[RPBE] NbTi₃Si₂Ge₂ (Pmmm, no. 47): electronic density of states near the Fermi level (within about 0.2 eV) = 0.593 states/eV per atom
[DFT-PBE] LaNiHgSi (Cmmm, no. 65), using the LaNiZnSi cell parameters: electronic density of states near the Fermi level (within about 0.2 eV) = 0.643 states/eV per atom
[DFT (r2SCAN)] Ta₃Mo₄ (C2/m, no. 12): electronic density of states near the Fermi level (within about 0.2 eV) = 0.461 states/eV per atom
[DFT (LDA)] RhNi (R-3m), on the lattice of CoNi: electronic density of states near the Fermi level (within about 0.2 eV) = 1.540 states/eV per atom, mean Fermi velocity ⟨v_F⟩ = 3.504 10⁵ m/s, largest on-site spin moment = 0.000 μB
[DFT-PBE] rhombohedral BiFeO3 (R3c), -1% uniaxial strain along [11-20] (remark: not the ground state): electronic density of states near the Fermi level (within about 0.2 eV) = 0.603 states/eV per atom, spin polarisation near the Fermi level = -56.17 %, largest on-site spin moment = 3.340 μB, energy difference ΔE with respect to the unstrained lattice = 0.530 meV per atom, uniaxial tensile stress (negative in compression) = -1.107 GPa; vs lab value: unstrained BiFeO3 (perovskite, R3c): ordered moment 3.7 μB (for Fe, neutron diffraction)
[DFT-PBE] CaF2-type cobalt disilicide, under 6 GPa: electronic density of states near the Fermi level (within about 0.2 eV) = 0.327 states/eV per atom, mean Fermi velocity ⟨v_F⟩ = 7.723 10⁵ m/s
[PBE+D3(BJ)] SnSbF (P-6m2, no. 187): electronic density of states near the Fermi level (within about 0.2 eV) = 0.447 states/eV per atom
[revPBE] HfAuTeSe (R3m, no. 160), under 8 GPa: electronic density of states near the Fermi level (within about 0.2 eV) = 0.583 states/eV per atom, mean Fermi velocity ⟨v_F⟩ = 5.059 10⁵ m/s